Relaxed structures from a DFT study of these cases:
- a 2-atom In cluster on bare RuO2(110)
- a single In adatom on bare RuO2(110)
- a 3-atom In cluster on bare RuO2(110)
- a 4-atom In cluster on bare RuO2(110)
- a 5-atom In cluster on bare RuO2(110)
- a 6-atom In cluster on bare RuO2(110)

They can include metastable forms and reference structures, such as a clean host or a free molecule. Learned potentials proposed many of the starting structures, and made any amorphous part.

A slab (In3O72Ru36, net moment 3.1 μB), relaxed in RPBE with the first 36 atoms held:
111
Lattice="11.253 0 0 -4.1649 10.4539 0 0 0 27.3" pbc="T T F"
O 0 0 2
O 8.684 1.742 2
O 6.114 3.484 2
O 3.544 5.227 2
O 0.975 6.969 2
O -1.595 8.711 2
O 2.367 0.725 3.229
Ru 4.342 0.871 3.229
Ru 9.968 0.871 3.229
O 6.316 1.017 3.229
O -0.202 2.467 3.229
Ru 1.772 2.613 3.229
Ru 7.399 2.613 3.229
O 3.747 2.759 3.229
O 8.481 4.21 3.229
Ru -0.797 4.356 3.229
Ru 4.829 4.356 3.229
O 1.177 4.502 3.229
O 5.912 5.952 3.229
Ru 2.259 6.098 3.229
Ru 7.886 6.098 3.229
O -1.393 6.244 3.229
O 3.342 7.694 3.229
Ru -0.31 7.84 3.229
Ru 5.316 7.84 3.229
O 7.291 7.986 3.229
O 0.772 9.437 3.229
Ru -2.88 9.582 3.229
Ru 2.747 9.582 3.229
O 4.721 9.728 3.229
O 0 0 4.457
O 8.684 1.742 4.457
O 6.114 3.484 4.457
O 3.544 5.227 4.457
O 0.975 6.969 4.457
O -1.595 8.711 4.457
O 4.345 0.869 5.146
O 1.77 2.615 5.146
O -0.797 4.356 5.147
O 7.889 6.096 5.146
O 5.314 7.842 5.146
O 2.747 9.582 5.147
O 1.97 0.14 6.442
O 6.716 1.6 6.449
Ru 3.057 1.742 6.39
O -0.602 1.885 6.448
O 4.144 3.344 6.442
Ru 0.485 3.486 6.392
O 1.571 5.088 6.449
Ru -2.081 5.226 6.396
O 5.515 5.367 6.44
Ru 6.601 6.969 6.387
O 7.687 8.57 6.44
Ru 4.03 8.712 6.396
O 0.378 8.85 6.449
Ru 1.465 10.452 6.392
Ru 11.25 0.001 6.467
Ru 8.684 1.742 6.494
Ru 6.117 3.483 6.468
O 8.086 3.623 6.451
Ru 3.542 5.229 6.468
O -0.994 6.828 6.452
Ru 0.975 6.969 6.494
O 2.943 7.11 6.451
Ru -1.593 8.709 6.469
O 5.116 10.315 6.451
O 4.342 0.871 7.649
O 1.772 2.613 7.649
O 7.886 6.098 7.649
O 5.317 7.84 7.649
O -0.796 4.354 7.665
O 2.745 9.584 7.665
O 11.238 0.009 8.427
O 6.128 3.475 8.428
O 3.53 5.237 8.428
O -1.581 8.702 8.429
O 8.684 1.742 8.502
O 0.975 6.969 8.502
Ru 4.345 0.869 9.548
Ru 1.77 2.615 9.548
Ru 7.895 6.092 9.545
Ru 5.307 7.846 9.545
Ru -0.785 4.347 9.57
Ru 2.735 9.59 9.57
O 2.381 0.745 9.666
O 3.733 2.739 9.666
O 8.499 4.233 9.736
Ru 4.807 4.323 9.686
O 5.915 5.957 9.711
O -1.407 6.218 9.736
O 3.357 7.719 9.736
O 7.287 7.981 9.711
Ru -2.86 9.616 9.686
O 4.703 9.705 9.737
Ru 9.977 0.853 9.803
O 6.296 1.011 9.762
O -0.182 2.473 9.763
Ru 7.391 2.631 9.803
O 1.18 4.481 9.763
Ru 2.279 6.097 9.803
Ru -0.329 7.84 9.802
O 0.77 9.457 9.762
O 8.684 1.742 10.889
O 0.975 6.969 10.89
O 6.062 3.558 11.093
O 3.632 5.206 11.094
O -1.683 8.732 11.092
O -4.114 10.38 11.096
In 5.428 5.237 12.398
In 7.776 8.698 12.397
In 6.6 6.969 14.798

A slab (In4O72Ru36, net moment 2.2 μB), relaxed in PBEsol with the first 36 atoms held:
112
Lattice="11.253 0 0 -4.1649 10.4539 0 0 0 27.3" pbc="T T F"
O 0 0 2
O 8.684 1.742 2
O 6.114 3.484 2
O 3.544 5.227 2
O 0.975 6.969 2
O -1.595 8.711 2
O 2.367 0.725 3.229
Ru 4.342 0.871 3.229
Ru 9.968 0.871 3.229
O 6.316 1.017 3.229
O -0.202 2.467 3.229
Ru 1.772 2.613 3.229
Ru 7.399 2.613 3.229
O 3.747 2.759 3.229
O 8.481 4.21 3.229
Ru -0.797 4.356 3.229
Ru 4.829 4.356 3.229
O 1.177 4.502 3.229
O 5.912 5.952 3.229
Ru 2.259 6.098 3.229
Ru 7.886 6.098 3.229
O -1.393 6.244 3.229
O 3.342 7.694 3.229
Ru -0.31 7.84 3.229
Ru 5.316 7.84 3.229
O 7.291 7.986 3.229
O 0.772 9.437 3.229
Ru -2.88 9.582 3.229
Ru 2.747 9.582 3.229
O 4.721 9.728 3.229
O 0 0 4.457
O 8.684 1.742 4.457
O 6.114 3.484 4.457
O 3.544 5.227 4.457
O 0.975 6.969 4.457
O -1.595 8.711 4.457
O 4.341 0.869 5.11
O 1.778 2.618 5.11
O -0.796 4.351 5.108
O 7.884 6.095 5.107
O 5.312 7.839 5.108
O 2.749 9.589 5.11
Ru 5.63 0.003 6.328
Ru 3.059 1.746 6.328
Ru 0.497 3.483 6.321
Ru 9.17 5.224 6.314
Ru 6.599 6.968 6.314
Ru 4.027 8.719 6.321
O 1.971 0.139 6.37
O 6.715 1.607 6.382
Ru 8.687 1.74 6.393
O -0.594 1.877 6.376
O 4.148 3.348 6.382
Ru 6.115 3.486 6.405
O 8.083 3.62 6.376
O 1.574 5.092 6.372
Ru 3.541 5.229 6.393
O 5.511 5.364 6.376
O -0.996 6.832 6.367
Ru 0.97 6.972 6.395
O 2.938 7.112 6.376
O 7.69 8.572 6.367
Ru -1.593 8.714 6.385
O 0.375 8.851 6.37
O 5.123 10.316 6.373
Ru -4.16 10.451 6.395
O 4.33 0.853 7.53
O 1.779 2.615 7.542
O -0.8 4.353 7.527
O 7.879 6.087 7.533
O 5.315 7.837 7.526
O 2.746 9.59 7.542
O 8.695 1.723 8.315
O 3.522 5.231 8.314
O 0.958 6.975 8.331
O -1.594 8.714 8.305
O -4.153 10.441 8.331
O 6.118 3.491 8.352
Ru 4.347 0.881 9.446
Ru -0.819 4.358 9.392
Ru 7.874 6.081 9.4
Ru 5.327 7.821 9.392
Ru 1.723 2.596 9.473
O 8.484 4.209 9.545
O 1.13 4.488 9.543
O 5.91 5.955 9.545
O -1.431 6.22 9.545
O 7.283 7.942 9.546
Ru 2.748 9.531 9.473
O 4.726 9.681 9.543
O 2.367 0.738 9.587
Ru 9.975 0.852 9.582
O 6.311 0.998 9.565
O -0.225 2.49 9.575
Ru 7.419 2.6 9.559
O 3.73 2.748 9.565
Ru 4.808 4.371 9.559
Ru 2.239 6.097 9.582
O 3.371 7.682 9.575
Ru -0.341 7.834 9.589
O 0.783 9.441 9.588
Ru -2.874 9.553 9.591
O 0.955 6.973 10.657
O -4.154 10.437 10.657
O 8.671 1.656 10.846
O 6.105 3.472 10.775
O 3.469 5.183 10.846
O -1.598 8.706 10.918
In 7.325 0.352 11.891
In 2.764 3.446 11.889
In -0.539 10.242 11.924
In 5.522 2.603 12.654

A slab (In4O72Ru36, net moment 2.2 μB), relaxed in PBEsol with the first 36 atoms held:
112
Lattice="11.253 0 0 -4.1649 10.4539 0 0 0 27.3" pbc="T T F"
O 0 0 2
O 8.684 1.742 2
O 6.114 3.484 2
O 3.544 5.227 2
O 0.975 6.969 2
O -1.595 8.711 2
O 2.367 0.725 3.229
Ru 4.342 0.871 3.229
Ru 9.968 0.871 3.229
O 6.316 1.017 3.229
O -0.202 2.467 3.229
Ru 1.772 2.613 3.229
Ru 7.399 2.613 3.229
O 3.747 2.759 3.229
O 8.481 4.21 3.229
Ru -0.797 4.356 3.229
Ru 4.829 4.356 3.229
O 1.177 4.502 3.229
O 5.912 5.952 3.229
Ru 2.259 6.098 3.229
Ru 7.886 6.098 3.229
O -1.393 6.244 3.229
O 3.342 7.694 3.229
Ru -0.31 7.84 3.229
Ru 5.316 7.84 3.229
O 7.291 7.986 3.229
O 0.772 9.437 3.229
Ru -2.88 9.582 3.229
Ru 2.747 9.582 3.229
O 4.721 9.728 3.229
O 0 0 4.457
O 8.684 1.742 4.457
O 6.114 3.484 4.457
O 3.544 5.227 4.457
O 0.975 6.969 4.457
O -1.595 8.711 4.457
O 4.341 0.87 5.111
O 1.778 2.618 5.11
O -0.797 4.352 5.108
O 7.884 6.095 5.107
O 5.312 7.839 5.108
O 2.749 9.589 5.11
Ru 5.63 0.003 6.329
Ru 3.058 1.745 6.329
Ru 0.496 3.483 6.319
Ru 9.169 5.223 6.313
Ru 6.599 6.967 6.313
Ru 4.026 8.718 6.32
O 1.97 0.138 6.371
O 6.714 1.606 6.383
Ru 8.687 1.739 6.391
O -0.594 1.876 6.375
O 4.147 3.347 6.383
Ru 6.114 3.485 6.406
O 8.083 3.619 6.376
O 1.574 5.092 6.373
Ru 3.541 5.228 6.393
O 5.51 5.364 6.376
O -0.997 6.831 6.368
Ru 0.97 6.972 6.396
O 2.938 7.111 6.377
O 7.69 8.571 6.368
Ru -1.594 8.713 6.385
O 0.374 8.851 6.371
O 5.122 10.315 6.373
Ru -4.161 10.45 6.396
O 4.328 0.852 7.532
O 1.776 2.614 7.541
O -0.802 4.352 7.523
O 7.878 6.085 7.531
O 5.314 7.835 7.525
O 2.744 9.587 7.541
O 8.697 1.721 8.312
O 3.522 5.228 8.314
O 0.958 6.974 8.334
O -1.593 8.711 8.305
O -4.156 10.439 8.334
O 6.117 3.489 8.353
Ru -0.819 4.355 9.388
Ru 7.874 6.078 9.399
Ru 5.326 7.816 9.391
Ru 4.349 0.873 9.45
Ru 1.723 2.592 9.473
O 8.485 4.207 9.543
O 1.13 4.486 9.54
O 5.909 5.949 9.546
O -1.431 6.218 9.544
O 7.281 7.939 9.542
Ru 2.751 9.524 9.472
O 4.725 9.676 9.545
O 2.364 0.732 9.587
Ru 9.971 0.85 9.584
O 6.313 0.995 9.561
O -0.226 2.488 9.575
Ru 7.423 2.598 9.556
O 3.731 2.741 9.563
Ru 4.806 4.364 9.559
Ru 2.24 6.092 9.582
O 3.371 7.677 9.577
Ru -0.34 7.833 9.591
O 0.785 9.436 9.588
Ru -2.878 9.547 9.587
O 0.953 6.965 10.652
O 7.096 10.432 10.652
O 8.667 1.657 10.846
O 6.104 3.461 10.767
O 3.469 5.179 10.848
O -1.601 8.704 10.913
In 7.27 0.387 11.875
In 2.717 3.461 11.889
In -0.612 10.281 11.925
In 5.453 2.593 12.63

A slab (In4O72Ru36, net moment 3.4 μB), relaxed in PBEsol with the first 36 atoms held:
112
Lattice="11.253 0 0 -4.1649 10.4539 0 0 0 27.3" pbc="T T F"
O 0 0 2
O 8.684 1.742 2
O 6.114 3.484 2
O 3.544 5.227 2
O 0.975 6.969 2
O -1.595 8.711 2
O 2.367 0.725 3.229
Ru 4.342 0.871 3.229
Ru 9.968 0.871 3.229
O 6.316 1.017 3.229
O -0.202 2.467 3.229
Ru 1.772 2.613 3.229
Ru 7.399 2.613 3.229
O 3.747 2.759 3.229
O 8.481 4.21 3.229
Ru -0.797 4.356 3.229
Ru 4.829 4.356 3.229
O 1.177 4.502 3.229
O 5.912 5.952 3.229
Ru 2.259 6.098 3.229
Ru 7.886 6.098 3.229
O -1.393 6.244 3.229
O 3.342 7.694 3.229
Ru -0.31 7.84 3.229
Ru 5.316 7.84 3.229
O 7.291 7.986 3.229
O 0.772 9.437 3.229
Ru -2.88 9.582 3.229
Ru 2.747 9.582 3.229
O 4.721 9.728 3.229
O 0 0 4.457
O 8.684 1.742 4.457
O 6.114 3.484 4.457
O 3.544 5.227 4.457
O 0.975 6.969 4.457
O -1.595 8.711 4.457
O 4.337 0.869 5.107
O 1.775 2.622 5.109
O -0.797 4.356 5.109
O 7.893 6.104 5.109
O 5.317 7.835 5.107
O 2.745 9.58 5.106
Ru 3.052 1.75 6.318
Ru 0.492 3.489 6.327
Ru -2.08 5.232 6.327
Ru 6.611 6.967 6.318
Ru 4.031 8.709 6.311
Ru 1.46 10.452 6.311
Ru 11.248 0.004 6.398
O 1.962 0.143 6.378
O 6.717 1.602 6.366
Ru 8.685 1.745 6.386
O -0.6 1.882 6.37
O 4.149 3.347 6.374
Ru 6.12 3.481 6.398
O 8.085 3.624 6.37
O 1.576 5.093 6.384
Ru 3.549 5.224 6.397
O 5.521 5.36 6.378
O -0.991 6.833 6.384
Ru 0.976 6.97 6.411
O 2.945 7.104 6.378
O 7.688 8.578 6.374
Ru -1.599 8.714 6.397
O 0.371 8.849 6.378
O 5.117 10.317 6.366
O 4.341 0.867 7.522
O 1.77 2.618 7.539
O -0.809 4.338 7.528
O 7.892 6.098 7.539
O 5.313 7.838 7.522
O 2.739 9.571 7.528
O 11.233 0.005 8.334
O 8.684 1.742 8.302
O 6.126 3.467 8.333
O 3.556 5.207 8.317
O -1.618 8.714 8.317
O 0.979 6.975 8.354
Ru 4.349 0.847 9.388
Ru -0.794 4.36 9.441
Ru 5.292 7.839 9.388
Ru 2.734 9.564 9.397
O 6.305 0.97 9.538
Ru 1.773 2.559 9.469
O 3.75 2.708 9.539
Ru 7.836 6.078 9.469
O 3.343 7.691 9.538
O 7.242 7.97 9.538
O 0.769 9.436 9.538
O 4.682 9.701 9.539
O 2.394 0.711 9.568
Ru 9.931 0.864 9.59
O -0.193 2.467 9.577
Ru 7.405 2.575 9.589
O 8.477 4.217 9.577
Ru 4.837 4.333 9.581
O 1.17 4.482 9.555
O 5.889 5.972 9.568
Ru 2.28 6.084 9.558
O -1.408 6.23 9.555
Ru -0.331 7.854 9.559
Ru -2.904 9.581 9.581
O 11.226 -0.001 10.65
O 6.124 3.459 10.65
O 3.533 5.141 10.843
O 0.966 6.956 10.776
O -1.671 8.67 10.842
O 8.674 1.728 10.928
In 9.709 3.279 11.919
In 2.177 3.847 11.875
In -2.372 6.931 11.876
In 0.368 6.077 12.64

A slab (In4O72Ru36, net moment 3.5 μB), relaxed in PBEsol with the first 36 atoms held:
112
Lattice="11.253 0 0 -4.1649 10.4539 0 0 0 27.3" pbc="T T F"
O 0 0 2
O 8.684 1.742 2
O 6.114 3.484 2
O 3.544 5.227 2
O 0.975 6.969 2
O -1.595 8.711 2
O 2.367 0.725 3.229
Ru 4.342 0.871 3.229
Ru 9.968 0.871 3.229
O 6.316 1.017 3.229
O -0.202 2.467 3.229
Ru 1.772 2.613 3.229
Ru 7.399 2.613 3.229
O 3.747 2.759 3.229
O 8.481 4.21 3.229
Ru -0.797 4.356 3.229
Ru 4.829 4.356 3.229
O 1.177 4.502 3.229
O 5.912 5.952 3.229
Ru 2.259 6.098 3.229
Ru 7.886 6.098 3.229
O -1.393 6.244 3.229
O 3.342 7.694 3.229
Ru -0.31 7.84 3.229
Ru 5.316 7.84 3.229
O 7.291 7.986 3.229
O 0.772 9.437 3.229
Ru -2.88 9.582 3.229
Ru 2.747 9.582 3.229
O 4.721 9.728 3.229
O 0 0 4.457
O 8.684 1.742 4.457
O 6.114 3.484 4.457
O 3.544 5.227 4.457
O 0.975 6.969 4.457
O -1.595 8.711 4.457
O 4.343 0.873 5.106
O 1.779 2.62 5.111
O -0.793 4.356 5.109
O 7.89 6.104 5.109
O 5.315 7.844 5.109
O 2.75 9.591 5.111
Ru 5.624 0.005 6.326
Ru 3.063 1.741 6.326
Ru 0.497 3.482 6.318
Ru -2.078 5.229 6.316
Ru 6.602 6.974 6.316
Ru 4.026 8.719 6.318
Ru 0.001 0.004 6.404
O 1.969 0.139 6.375
O 6.713 1.611 6.378
Ru 8.687 1.743 6.388
O -0.595 1.882 6.368
O 4.152 3.347 6.378
Ru 6.118 3.49 6.394
O 8.088 3.624 6.365
O 1.578 5.09 6.375
Ru 3.544 5.23 6.388
O 5.513 5.37 6.365
O -0.99 6.835 6.382
Ru 0.978 6.971 6.404
O 2.944 7.112 6.368
O 7.691 8.579 6.382
Ru -1.593 8.715 6.397
O 0.375 8.85 6.374
O 5.119 10.319 6.374
O 4.324 0.846 7.535
O 1.785 2.596 7.534
O -0.795 4.358 7.53
O 7.883 6.093 7.528
O 5.318 7.844 7.531
O 2.726 9.588 7.535
O -0.007 0.022 8.345
O 8.7 1.74 8.303
O 6.138 3.519 8.326
O 3.537 5.241 8.304
O 0.997 6.97 8.344
O -1.585 8.727 8.323
Ru -0.805 4.37 9.398
Ru 7.891 6.105 9.399
Ru 5.332 7.838 9.398
Ru 4.348 0.88 9.461
O 6.316 1.001 9.524
Ru 1.709 2.616 9.455
O 3.733 2.752 9.525
O 8.501 4.242 9.546
O 5.934 5.981 9.547
O -1.413 6.235 9.526
O 7.29 7.964 9.527
Ru 2.772 9.525 9.454
O 2.368 0.751 9.593
Ru 9.933 0.877 9.612
O -0.227 2.503 9.609
Ru 7.426 2.634 9.554
Ru 4.839 4.387 9.556
O 1.148 4.484 9.559
Ru 2.278 6.068 9.611
O 3.384 7.684 9.608
Ru -0.305 7.829 9.585
O 0.797 9.447 9.593
Ru -2.893 9.583 9.584
O 4.715 9.695 9.561
O 0.975 6.944 10.648
O 7.065 10.445 10.649
O 6.104 3.468 10.656
O 8.611 1.684 10.896
O 3.516 5.139 10.895
O -1.605 8.697 10.883
In 6.958 0.652 11.822
In 3.149 3.228 11.824
In -0.618 10.156 11.987
In 4.816 1.585 13.758

A slab (In4O72Ru36, net moment 3.3 μB), relaxed in PBEsol with the first 36 atoms held:
112
Lattice="11.253 0 0 -4.1649 10.4539 0 0 0 27.3" pbc="T T F"
O 0 0 2
O 8.684 1.742 2
O 6.114 3.484 2
O 3.544 5.227 2
O 0.975 6.969 2
O -1.595 8.711 2
O 2.367 0.725 3.229
Ru 4.342 0.871 3.229
Ru 9.968 0.871 3.229
O 6.316 1.017 3.229
O -0.202 2.467 3.229
Ru 1.772 2.613 3.229
Ru 7.399 2.613 3.229
O 3.747 2.759 3.229
O 8.481 4.21 3.229
Ru -0.797 4.356 3.229
Ru 4.829 4.356 3.229
O 1.177 4.502 3.229
O 5.912 5.952 3.229
Ru 2.259 6.098 3.229
Ru 7.886 6.098 3.229
O -1.393 6.244 3.229
O 3.342 7.694 3.229
Ru -0.31 7.84 3.229
Ru 5.316 7.84 3.229
O 7.291 7.986 3.229
O 0.772 9.437 3.229
Ru -2.88 9.582 3.229
Ru 2.747 9.582 3.229
O 4.721 9.728 3.229
O 0 0 4.457
O 8.684 1.742 4.457
O 6.114 3.484 4.457
O 3.544 5.227 4.457
O 0.975 6.969 4.457
O -1.595 8.711 4.457
O 4.348 0.874 5.111
O 1.773 2.61 5.109
O -0.8 4.354 5.109
O 7.879 6.091 5.109
O 5.311 7.835 5.11
O 2.744 9.577 5.109
Ru 3.064 1.733 6.317
Ru 0.485 3.477 6.315
Ru 9.164 5.222 6.317
Ru 6.59 6.959 6.317
Ru 4.018 8.704 6.322
Ru 1.462 10.446 6.329
O 1.973 0.133 6.361
O 6.718 1.595 6.379
Ru 8.685 1.735 6.396
O -0.599 1.869 6.367
O 4.144 3.338 6.379
Ru 6.111 3.476 6.397
O 8.08 3.616 6.372
O 1.569 5.086 6.38
Ru 3.538 5.22 6.405
O 5.506 5.355 6.379
O -1.003 6.83 6.382
Ru 0.965 6.966 6.4
O 2.933 7.099 6.38
O 7.683 8.562 6.36
Ru -1.604 8.709 6.407
O 0.364 8.844 6.383
O 5.113 10.308 6.373
Ru 7.092 10.44 6.374
O 4.349 0.842 7.537
O 1.767 2.605 7.529
O -0.81 4.342 7.528
O 7.879 6.091 7.536
O 5.298 7.827 7.533
O 2.724 9.554 7.539
O 8.689 1.76 8.326
O 6.1 3.477 8.322
O 3.542 5.217 8.344
O 0.957 6.975 8.327
O -4.143 10.422 8.277
O -1.636 8.729 8.353
Ru 1.747 2.62 9.397
Ru -0.817 4.354 9.399
Ru 7.874 6.083 9.407
Ru 5.312 7.792 9.41
Ru 4.251 0.867 9.464
Ru 10.021 0.872 9.501
O 6.285 1.002 9.531
O -0.2 2.493 9.509
O 8.479 4.217 9.549
O 1.134 4.484 9.525
O -1.422 6.213 9.542
Ru 2.731 9.585 9.464
O 4.716 9.695 9.538
O 2.319 0.752 9.639
Ru 7.399 2.619 9.56
O 3.7 2.738 9.567
Ru 4.821 4.325 9.607
O 5.925 5.935 9.576
Ru 2.24 6.075 9.584
O 3.345 7.694 9.581
Ru -0.353 7.835 9.585
O 7.244 7.941 9.575
O 0.745 9.455 9.592
Ru -2.955 9.581 9.642
O 8.708 1.669 10.72
O 3.522 5.2 10.655
O -1.652 8.692 10.655
O 6.056 3.391 10.879
O 0.946 6.946 10.887
O 6.97 10.414 10.921
In 5.629 1.505 11.814
In 1.934 8.43 11.943
In 5.032 10.206 11.956
In 2.819 10.295 13.988

A slab (In4O72Ru36, net moment 9.4 μB), relaxed in r2SCAN+rVV10 with the first 36 atoms held:
112
Lattice="11.253 0 0 -4.1649 10.4539 0 0 0 27.3" pbc="T T F"
O 0 0 2
O 8.684 1.742 2
O 6.114 3.484 2
O 3.544 5.227 2
O 0.975 6.969 2
O -1.595 8.711 2
O 2.367 0.725 3.229
Ru 4.342 0.871 3.229
Ru 9.968 0.871 3.229
O 6.316 1.017 3.229
O -0.202 2.467 3.229
Ru 1.772 2.613 3.229
Ru 7.399 2.613 3.229
O 3.747 2.759 3.229
O 8.481 4.21 3.229
Ru -0.797 4.356 3.229
Ru 4.829 4.356 3.229
O 1.177 4.502 3.229
O 5.912 5.952 3.229
Ru 2.259 6.098 3.229
Ru 7.886 6.098 3.229
O -1.393 6.244 3.229
O 3.342 7.694 3.229
Ru -0.31 7.84 3.229
Ru 5.316 7.84 3.229
O 7.291 7.986 3.229
O 0.772 9.437 3.229
Ru -2.88 9.582 3.229
Ru 2.747 9.582 3.229
O 4.721 9.728 3.229
O 0 0 4.457
O 8.684 1.742 4.457
O 6.114 3.484 4.457
O 3.544 5.227 4.457
O 0.975 6.969 4.457
O -1.595 8.711 4.457
O 4.333 0.868 5.102
O 1.77 2.62 5.105
O -0.803 4.347 5.105
O 7.893 6.098 5.105
O 5.317 7.83 5.102
O 2.746 9.581 5.1
Ru 3.049 1.751 6.332
Ru 0.486 3.484 6.343
Ru -2.083 5.225 6.343
Ru 6.613 6.965 6.332
Ru 4.031 8.706 6.323
Ru 1.457 10.451 6.323
O 1.97 0.148 6.386
O 6.705 1.593 6.38
Ru 8.682 1.739 6.419
O -0.595 1.883 6.39
O 4.139 3.338 6.376
Ru 6.112 3.482 6.414
O 8.084 3.628 6.39
O 1.567 5.082 6.385
Ru 3.544 5.224 6.411
O 5.523 5.37 6.385
O -0.998 6.82 6.385
Ru 0.973 6.966 6.418
O 2.947 7.111 6.382
O 7.683 8.565 6.376
Ru -1.597 8.71 6.412
O 0.377 8.854 6.382
O 5.112 10.303 6.38
Ru 7.087 10.451 6.414
O 4.331 0.862 7.556
O 1.773 2.631 7.575
O -0.814 4.331 7.559
O 7.902 6.105 7.575
O 5.312 7.827 7.556
O 2.738 9.569 7.559
O 8.67 1.722 8.335
O 3.55 5.207 8.333
O -1.614 8.709 8.333
O 6.096 3.476 8.355
O 0.969 6.96 8.359
O 7.087 10.434 8.356
Ru 4.338 0.848 9.411
Ru 5.297 7.828 9.411
Ru 2.731 9.559 9.412
Ru 1.762 2.541 9.488
Ru -0.803 4.346 9.454
Ru 7.823 6.061 9.488
O 2.378 0.694 9.637
Ru 9.949 0.828 9.608
O 6.298 0.974 9.586
O -0.212 2.442 9.606
Ru 7.366 2.579 9.607
O 3.746 2.706 9.59
O 8.462 4.19 9.606
O 1.163 4.476 9.621
O 5.879 5.951 9.637
Ru 2.275 6.085 9.591
O -1.411 6.221 9.622
O 3.336 7.681 9.597
Ru -0.327 7.849 9.591
O 7.242 7.965 9.589
O 0.763 9.426 9.597
O 4.688 9.695 9.587
Ru 4.81 4.334 9.651
Ru -2.893 9.556 9.65
O 6.083 3.466 10.752
O 7.083 10.418 10.752
O 8.656 1.701 10.911
O 3.539 5.157 10.926
O 0.964 6.953 10.859
O -1.658 8.68 10.926
In 9.671 3.215 11.917
In 2.194 3.833 11.915
In -2.39 6.942 11.915
In 0.429 6.166 12.747

A slab (In4O72Ru36, net moment 4.2 μB), relaxed in RPBE with the first 36 atoms held:
112
Lattice="11.253 0 0 -4.1649 10.4539 0 0 0 27.3" pbc="T T F"
O 0 0 2
O 8.684 1.742 2
O 6.114 3.484 2
O 3.544 5.227 2
O 0.975 6.969 2
O -1.595 8.711 2
O 2.367 0.725 3.229
Ru 4.342 0.871 3.229
Ru 9.968 0.871 3.229
O 6.316 1.017 3.229
O -0.202 2.467 3.229
Ru 1.772 2.613 3.229
Ru 7.399 2.613 3.229
O 3.747 2.759 3.229
O 8.481 4.21 3.229
Ru -0.797 4.356 3.229
Ru 4.829 4.356 3.229
O 1.177 4.502 3.229
O 5.912 5.952 3.229
Ru 2.259 6.098 3.229
Ru 7.886 6.098 3.229
O -1.393 6.244 3.229
O 3.342 7.694 3.229
Ru -0.31 7.84 3.229
Ru 5.316 7.84 3.229
O 7.291 7.986 3.229
O 0.772 9.437 3.229
Ru -2.88 9.582 3.229
Ru 2.747 9.582 3.229
O 4.721 9.728 3.229
O 0 0 4.457
O 8.684 1.742 4.457
O 6.114 3.484 4.457
O 3.544 5.227 4.457
O 0.975 6.969 4.457
O -1.595 8.711 4.457
O 4.334 0.869 5.145
O 1.775 2.622 5.148
O -0.797 4.356 5.148
O 7.893 6.104 5.148
O 5.317 7.832 5.145
O 2.743 9.577 5.143
O 6.713 1.597 6.431
Ru 3.05 1.75 6.399
Ru 8.685 1.744 6.45
O -0.596 1.886 6.435
O 4.149 3.343 6.448
Ru 0.492 3.489 6.406
O 8.087 3.628 6.436
Ru -2.08 5.232 6.405
Ru 6.611 6.965 6.399
O 7.684 8.575 6.448
Ru 4.031 8.707 6.386
O 0.372 8.851 6.45
O 5.114 10.312 6.432
Ru 1.458 10.452 6.386
Ru 11.246 0.005 6.474
O 1.963 0.145 6.453
Ru 6.121 3.479 6.474
O 1.574 5.089 6.456
Ru 3.548 5.223 6.475
O 5.523 5.362 6.452
O -0.994 6.83 6.457
Ru 0.975 6.97 6.488
O 2.947 7.106 6.451
Ru -1.6 8.714 6.475
O 4.342 0.869 7.646
O 5.314 7.839 7.646
O 2.738 9.57 7.648
O 1.772 2.62 7.667
O -0.807 4.341 7.657
O 7.893 6.1 7.667
O 8.686 1.746 8.404
O 3.553 5.208 8.439
O -1.615 8.713 8.439
O 11.226 0.015 8.456
O 6.138 3.464 8.456
O 0.973 6.966 8.473
Ru 4.351 0.85 9.542
Ru 5.294 7.841 9.542
Ru 2.733 9.563 9.546
Ru 1.767 2.577 9.629
Ru -0.796 4.358 9.589
Ru 7.855 6.079 9.629
O 2.391 0.719 9.738
O 6.31 0.969 9.718
O 3.752 2.717 9.716
Ru 4.851 4.331 9.743
O 1.168 4.488 9.74
O 5.897 5.971 9.738
Ru 2.275 6.078 9.731
O -1.401 6.23 9.74
O 3.341 7.684 9.714
Ru -0.334 7.847 9.731
O 7.25 7.975 9.716
O 0.764 9.431 9.714
Ru -2.91 9.594 9.743
O 4.679 9.705 9.718
Ru 9.908 0.885 9.77
O -0.2 2.478 9.772
Ru 7.434 2.562 9.77
O 8.491 4.215 9.773
O 11.215 0.014 10.857
O 6.142 3.454 10.857
O 0.971 6.963 11.028
O 3.547 5.152 11.055
O -1.665 8.686 11.055
O 8.668 1.719 11.188
In 2.335 3.809 12.247
In -2.464 7.062 12.247
In 9.661 3.19 12.407
In 0.567 6.367 13.073
